Calculated properties

We ran vdW-DF-cx on ordered Si0.5Sn0.5 (P3m1) (+1.2% (10-10) biaxial strain) and found that its density of states within about 0.2 eV of the Fermi energy is 0.193 states/eV per atom.

We ran r2SCAN+SOC on TiVC (Pmn21) and found that its density of states within about 0.2 eV of the Fermi energy is 0.497 states/eV per atom.

We ran MS1 on Mg3Rh4Ti (P4/mmm) and found that its density of states within about 0.2 eV of the Fermi energy is 0.365 states/eV per atom.

When Au4LaPd2 (I4/mmm) (using the SrPd2Au4 cell parameters) is calculated with r2SCAN-L, the density of states within about 0.2 eV of the Fermi energy is 0.385 states/eV per atom.

When AgIn2Li (Fm-3m) is calculated with HSE06, the density of states within about 0.2 eV of the Fermi energy is 0.266 states/eV per atom and the Fermi-surface average of v_F is 14.14 10⁵ m/s.

When CoSi (Pnma) (+2.4% biaxial strain in the (001) plane, other dimensions held) is calculated with LDA, the density of states within about 0.2 eV of the Fermi energy is 0.679 states/eV per atom.

When BaCdTe2 (I-4m2) (using the BaCuTe2 cell parameters) is calculated with r2SCAN, the density of states within about 0.2 eV of the Fermi energy is 0.120 states/eV per atom.

We ran LDA on Ni2Si (Pmmn) (on the lattice of Ni2Ge) and found that its density of states within about 0.2 eV of the Fermi energy is 0.392 states/eV per atom.

When 1T-S2Ti (P-3m1) (+2.4% shear, axes [1-100] and [11-20]) is calculated with LDA, the density of states within about 0.2 eV of the Fermi energy is 0.186 states/eV per atom, the Fermi-surface average of v_F is 2.879 10⁵ m/s, the energy difference ΔE with respect to the unstrained lattice is 1.951 meV atom⁻¹ and the shearing stress is 1.518 GPa.

When AgCu7 (Fm-3m) is calculated with HLE17, the density of states within about 0.2 eV of the Fermi energy is 0.249 states/eV per atom.

When ScPdAg (Cmcm) (on the lattice of ScPdZn) is calculated with LDA, the density of states within about 0.2 eV of the Fermi energy is 0.580 states/eV per atom.

We ran GAM on V2S3 (R-3c) (at 6 GPa) and found that its density of states within about 0.2 eV of the Fermi energy is 0.735 states/eV per atom.

When CaAlLaGa (F-43m) (on the lattice of CaMgLaGa) is calculated with LAK, the density of states within about 0.2 eV of the Fermi energy is 0.638 states/eV per atom and the Fermi-surface average of v_F is 5.572 10⁵ m/s.

We ran HSE06 on TaNbAsP (Imm2) and found that its density of states within about 0.2 eV of the Fermi energy is 0.098 states/eV per atom.

We ran LDA on rock-salt GaP (Fm-3m) and found that its density of states within about 0.2 eV of the Fermi energy is 0.523 states/eV per atom, its Fermi-surface average of v_F is 8.537 10⁵ m/s and its ΔE relative to the ZB phase is 346.7 meV atom⁻¹.

We ran r2SCAN on B1 ScSe (+0.75% (110) biaxial strain) and found that its density of states within about 0.2 eV of the Fermi energy is 0.612 states/eV per atom, its Fermi-surface average of v_F is 6.544 10⁵ m/s, its energy difference ΔE with respect to the unstrained lattice is 1.176 meV atom⁻¹ and its half-trace of the in-plane stress tensor (compression negative) is 1.179 GPa.